Simulation summary

bare W(100) surface, one impact of a neutral 8 eV He atom, at normal incidence, lateral offsets 1.87 Å from W at the top and 0.60 Å from W 1.5 Å down from the top, surface at 0 K by r2SCAN molecular dynamics (remark: one trajectory, not a mean) -> final translational energy E$_f$ of scattered He 7.27 eV, E$_{out}$/E$_{in}$ for reflected He 90.9 %, angle between the outgoing direction of the reflected He and the surface normal 26 deg, He scattering angle on reflection (0 = undeflected) 154 deg